DFT results

We ran RPBE at r2SCAN's lattice on the (Cl_C–B_Si) defect complex in 4H-silicon carbide (4H, q = -1, C1 defect symmetry) and found that its average distance between the defect B atom and 3 neighboring C atoms is 1.644 Å.